DFT results

compound  symmetry  case  theory  remark  result
alpha-quartz GeO$_{2}$  P3$_{1}$21  interstitial Pd atom (Pd$_\text{i}$)  DD-RSH-CAM  -  closest palladium–oxygen distance, charge state +4 1.93 Å; closest palladium–oxygen distance, charge state +3 1.88 Å; closest palladium–oxygen distance, charge state +2 2.07 Å; closest palladium–oxygen distance, charge state +1 2.10 Å; closest palladium–oxygen distance, charge state 0 2.05 Å; closest palladium–oxygen distance, charge state -1 2.15 Å
alpha-O$_{2}$Te  -  Pd at the Te position (PdTe)  DFT-HSE06  this charge state isn't settled  closest palladium–oxygen distance, charge state +3 1.90 Å; magnitude of the Pd displacement from its lattice site for defect charge +3 1.06 Å; closest palladium–oxygen distance, charge state +1 1.89 Å; magnitude of the Pd displacement from its lattice site for defect charge +1 0.45 Å; closest palladium–oxygen distance, charge state -1 1.95 Å; magnitude of the Pd displacement from its lattice site for defect charge -1 0.38 Å